{"compound": "rhombohedral InAlO₃", "space_group": "R3c, rhombohedral", "method": "PBEsol", "low-frequency dielectric constant": 13}
{"compound": "triclinic Ag₄Zn₂Si₂Se₃S₅", "space_group": "P1, triclinic", "method": "r2SCAN", "low-frequency dielectric constant": 9}
{"compound": "rhombohedral Na₃AuS₂", "space_group": "R3̄c, rhombohedral", "method": "PBEsol", "low-frequency dielectric constant": 8}
{"compound": "monoclinic Cs₂LiAg₃F₆", "space_group": "C2, monoclinic", "method": "r2SCAN", "low-frequency dielectric constant": 12}
{"compound": "Zn3HgW2O8", "space_group": "P1", "system": "+1.2% uniaxial strain along [001]", "method": "PBEsol", "low-frequency dielectric constant": 20}
{"compound": "monoclinic RbK₂TlBr₄", "space_group": "P2/m, monoclinic", "system": "+3.6% equibiaxial strain in (001)", "method": "PBEsol", "low-frequency dielectric constant": 9}
{"compound": "trigonal dimagnesium silicate", "space_group": "P3̄m1, trigonal", "system": "+1.2% strain applied along the [112̄0] axis", "method": "r2SCAN", "low-frequency dielectric constant": 8, "lab value": "unstrained Mg2SiO4 (forsterite, Pnma): static permittivity 6.3 (at 1 MHz)"}
{"compound": "tetragonal In₂GaAl₂N₅", "space_group": "I4̄m2, tetragonal", "method": "PBEsol", "remark": "doubtful", "low-frequency dielectric constant": 11}
{"compound": "tetragonal Ga₂SiTe", "space_group": "I4̄2d, tetragonal", "method": "r2SCAN", "remark": "doubtful", "low-frequency dielectric constant": 15}
{"compound": "tetragonal Ba₃Sc₂Cu₂O₅S₂", "space_group": "I4/mmm, tetragonal", "system": "-0.75% strain applied along the [001] axis", "method": "r2SCAN+D3(BJ)-ATM", "low-frequency dielectric constant": 21}
{"compound": "ScSnIO6", "space_group": "P312", "system": "+1.2% biaxial strain in the (0001) plane", "method": "r2SCAN", "low-frequency dielectric constant": 73}
{"compound": "orthorhombic Bi₂SO₆", "space_group": "Ccce, orthorhombic", "method": "r2SCAN", "low-frequency dielectric constant": 66}
{"compound": "triclinic Lu₅ScWO₁₂", "space_group": "P1, triclinic", "method": "r2SCAN", "low-frequency dielectric constant": 24}
{"compound": "monoclinic K₄Pd₂TeSe₃", "space_group": "Cm, monoclinic", "method": "PBEsol", "remark": "doubtful", "low-frequency dielectric constant": 11}
{"compound": "Sr2ZnO3", "space_group": "Pnma", "system": "+1% biaxial strain in the (100) plane", "method": "r2SCAN", "low-frequency dielectric constant": 14}
{"compound": "KPt2Se3", "space_group": "R-3m", "system": "on the lattice of RbPt2Se3", "method": "r2SCAN", "remark": "doubtful", "low-frequency dielectric constant": 12}
{"compound": "cubic NaCdIrH₆", "space_group": "F4̄3m, cubic", "system": "at the lattice parameters of NaMgIrH₆", "method": "r2SCAN", "low-frequency dielectric constant": 14}
{"compound": "Cs2MgI3Br", "space_group": "Immm", "method": "PBEsol", "low-frequency dielectric constant": 8}
{"compound": "scheelite-type SrMoO4", "space_group": "I41/a", "system": "+1.5% biaxial strain in the (100) plane", "method": "r2SCAN", "low-frequency dielectric constant": 9, "lab value": "unstrained SrMoO4 (I41/a): static permittivity 9.49 (ceramic, microwave frequency)"}
{"compound": "InPS3Se", "space_group": "P1", "system": "-3% uniaxial strain along [001]", "method": "PBEsol", "low-frequency dielectric constant": 10}
{"compound": "monoclinic La₆N₂O₂Se₃S", "space_group": "Cm, monoclinic", "method": "PBEsol", "low-frequency dielectric constant": 20}
{"compound": "trigonal SrBi₂O₆", "space_group": "P3̄1m, trigonal", "method": "BLYP", "remark": "doubtful", "low-frequency dielectric constant": 12}
{"compound": "orthorhombic BeZn₂SSe₂", "space_group": "Imm2, orthorhombic", "method": "PBEsol", "low-frequency dielectric constant": 9}
{"compound": "rhombohedral CsBa₂O₆At", "space_group": "R3̄, rhombohedral", "system": "at the lattice parameters of RbBa₂O₆At", "method": "PBEsol", "low-frequency dielectric constant": 13}